Simulation summary

Compound & Space group & System & Theory & Remark & Result \\
\hline
tau-MnAl & P4/mmm & -1% uniaxial strain along [100] & PBEsol+DMFT & - & long-time d-shell moment in the paramagnet (maximum over sites) 2.522 Bohr magnetons; largest instantaneous d-shell magnetic moment 2.938 Bohr magnetons \\
Ni5AuSn6 & R-3 & - & PBEsol+DMFT & - & long-time d-shell moment in the paramagnet (maximum over sites) 0.071 Bohr magnetons; largest instantaneous d-shell magnetic moment 0.975 Bohr magnetons; quasiparticle mass enhancement 1.201 \\
Ru₄PtAl₅ & P4/mmm, no. 123 & - & PBEsol+DMFT & - & long-time d-shell moment in the paramagnet (maximum over sites) 0.131 Bohr magnetons; largest instantaneous d-shell magnetic moment 1.397 Bohr magnetons; quasiparticle mass enhancement 1.167 \\
Cu3Au-type MnPt₃ & - & - & PBEsol+DMFT & - & long-time d-shell moment in the paramagnet (maximum over sites) 3.901 Bohr magnetons; largest instantaneous d-shell magnetic moment 4.016 Bohr magnetons \\
Ba₂Ni₂In & R3̄m, no. 166 & at 4 GPa & PBEsol+DMFT & - & long-time d-shell moment in the paramagnet (maximum over sites) 0.048 Bohr magnetons; largest instantaneous d-shell magnetic moment 0.906 Bohr magnetons; quasiparticle mass enhancement 1.104 \\
Pd & Fm3̄m, no. 225 & - & PBEsol+DMFT & - & long-time d-shell moment in the paramagnet (maximum over sites) 0.139 Bohr magnetons; largest instantaneous d-shell magnetic moment 0.740 Bohr magnetons; quasiparticle mass enhancement 1.299 \\
CsCl-type RuSi & - & - & PBEsol+DMFT & - & long-time d-shell moment in the paramagnet (maximum over sites) 0.031 Bohr magnetons; largest instantaneous d-shell magnetic moment 1.399 Bohr magnetons; quasiparticle mass enhancement 1.058 \\
FeSi2 & P4/mmm & - & PBEsol+DMFT & - & long-time d-shell moment in the paramagnet (maximum over sites) 0.171 Bohr magnetons; largest instantaneous d-shell magnetic moment 1.571 Bohr magnetons; quasiparticle mass enhancement 1.338 \\
CaCuO₂ & P4/mmm, no. 123 & +1% uniaxial strain along [100] & PBEsol+DMFT & - & long-time d-shell moment in the paramagnet (maximum over sites) 0.242 Bohr magnetons; largest instantaneous d-shell magnetic moment 0.794 Bohr magnetons; quasiparticle mass enhancement 2.107 \\
ZrTa₂MoB₄ & Pmm2, no. 25 & - & PBEsol+DMFT & - & long-time d-shell moment in the paramagnet (maximum over sites) 0.049 Bohr magnetons; largest instantaneous d-shell magnetic moment 1.708 Bohr magnetons; quasiparticle mass enhancement 1.027 \\
MgPdO₃ & R3̄, no. 148 & - & PBEsol+DMFT & - & long-time d-shell moment in the paramagnet (maximum over sites) 0.000 Bohr magnetons; largest instantaneous d-shell magnetic moment 1.103 Bohr magnetons \\
TiRuAl₂ & F4̄3m, no. 216 & - & PBEsol+DMFT & - & long-time d-shell moment in the paramagnet (maximum over sites) 0.000 Bohr magnetons; largest instantaneous d-shell magnetic moment 1.614 Bohr magnetons \\
TiMoGe₂Si₂ & F222, no. 22 & - & PBEsol+DMFT & - & long-time d-shell moment in the paramagnet (maximum over sites) 0.098 Bohr magnetons; largest instantaneous d-shell magnetic moment 1.724 Bohr magnetons; quasiparticle mass enhancement 1.100 \\
Pb₃FeNb₂O₉ & P3̄m1, no. 164 & - & PBEsol+DMFT & - & long-time d-shell moment in the paramagnet (maximum over sites) 3.785 Bohr magnetons; largest instantaneous d-shell magnetic moment 3.820 Bohr magnetons \\
ZrTiPtSe6 & P3m1 & - & PBEsol+DMFT & - & long-time d-shell moment in the paramagnet (maximum over sites) 0.070 Bohr magnetons; largest instantaneous d-shell magnetic moment 1.454 Bohr magnetons; quasiparticle mass enhancement 1.069 \\
LiRhF₄ & Cmmm, no. 65 & - & PBEsol+DMFT & - & long-time d-shell moment in the paramagnet (maximum over sites) 0.000 Bohr magnetons; largest instantaneous d-shell magnetic moment 0.786 Bohr magnetons \\
Ta2WNbP4 & P-6m2 & - & PBEsol+DMFT & - & long-time d-shell moment in the paramagnet (maximum over sites) 0.000 Bohr magnetons; largest instantaneous d-shell magnetic moment 1.713 Bohr magnetons; quasiparticle mass enhancement 1.020 \\
Zr₃MnO & Pm3̄m, no. 221 & -3% uniaxial strain along [110], other dimensions held & PBEsol+DMFT & - & long-time d-shell moment in the paramagnet (maximum over sites) 3.493 Bohr magnetons; largest instantaneous d-shell magnetic moment 3.668 Bohr magnetons \\
RhSbS & P2₁3, no. 198 & - & PBEsol+DMFT & - & long-time d-shell moment in the paramagnet (maximum over sites) 0.000 Bohr magnetons; largest instantaneous d-shell magnetic moment 1.162 Bohr magnetons \\
TiPd₂Zn & I4/mmm, no. 139 & - & PBEsol+DMFT & - & long-time d-shell moment in the paramagnet (maximum over sites) 0.233 Bohr magnetons; largest instantaneous d-shell magnetic moment 1.658 Bohr magnetons; quasiparticle mass enhancement 1.208 \\
Ti₂W₃ & R3̄m, no. 166 & - & PBEsol+DMFT & - & long-time d-shell moment in the paramagnet (maximum over sites) 0.183 Bohr magnetons; largest instantaneous d-shell magnetic moment 1.611 Bohr magnetons; quasiparticle mass enhancement 1.115 \\
TiAg₂ & Cmcm, no. 63 & - & PBEsol+DMFT & not the ground state & long-time d-shell moment in the paramagnet (maximum over sites) 0.607 Bohr magnetons; largest instantaneous d-shell magnetic moment 1.775 Bohr magnetons; quasiparticle mass enhancement 1.742 \\
LiScNiSn & F4̄3m, no. 216 & - & PBEsol+DMFT & - & long-time d-shell moment in the paramagnet (maximum over sites) 0.000 Bohr magnetons; largest instantaneous d-shell magnetic moment 0.974 Bohr magnetons \\
TiIr₂In & I4/mmm, no. 139 & on the lattice of HfIr2In & PBEsol+DMFT & - & long-time d-shell moment in the paramagnet (maximum over sites) 0.000 Bohr magnetons; largest instantaneous d-shell magnetic moment 1.511 Bohr magnetons; quasiparticle mass enhancement 1.058 \\
InPtPd₂ & P4/mmm, no. 123 & - & PBEsol+DMFT & - & long-time d-shell moment in the paramagnet (maximum over sites) 0.037 Bohr magnetons; largest instantaneous d-shell magnetic moment 0.713 Bohr magnetons; quasiparticle mass enhancement 1.033 \\
Ti₃Ni₂Zn₃ & P6̄2m, no. 189 & on the lattice of Ti3Ni2Au3 & PBEsol+DMFT & - & long-time d-shell moment in the paramagnet (maximum over sites) 0.281 Bohr magnetons; largest instantaneous d-shell magnetic moment 1.711 Bohr magnetons; quasiparticle mass enhancement 1.251 \\
Ba₂Cu₂MnO₂Se₂ & I4/mmm, no. 139 & - & PBEsol+DMFT & - & long-time d-shell moment in the paramagnet (maximum over sites) 4.701 Bohr magnetons; largest instantaneous d-shell magnetic moment 4.730 Bohr magnetons \\
CrIr & P4/mmm, no. 123 & - & PBEsol+DMFT & - & long-time d-shell moment in the paramagnet (maximum over sites) 0.577 Bohr magnetons; largest instantaneous d-shell magnetic moment 2.127 Bohr magnetons; quasiparticle mass enhancement 1.476 \\
Sc₂ZrTiAu₈ & I4/mmm, no. 139 & - & PBEsol+DMFT & - & long-time d-shell moment in the paramagnet (maximum over sites) 0.654 Bohr magnetons; largest instantaneous d-shell magnetic moment 1.718 Bohr magnetons; quasiparticle mass enhancement 1.389 \\
NaRhTe₂ & R3m, no. 160 & - & PBEsol+DMFT & - & long-time d-shell moment in the paramagnet (maximum over sites) 0.038 Bohr magnetons; largest instantaneous d-shell magnetic moment 1.112 Bohr magnetons \\
Nb₂MoRu₉ & P3̄m1, no. 164 & - & PBEsol+DMFT & - & long-time d-shell moment in the paramagnet (maximum over sites) 0.153 Bohr magnetons; largest instantaneous d-shell magnetic moment 1.772 Bohr magnetons; quasiparticle mass enhancement 1.208 \\
Mo2CuAl & I4/mmm & - & PBEsol+DMFT & - & long-time d-shell moment in the paramagnet (maximum over sites) 0.081 Bohr magnetons; largest instantaneous d-shell magnetic moment 1.738 Bohr magnetons; quasiparticle mass enhancement 1.108 \\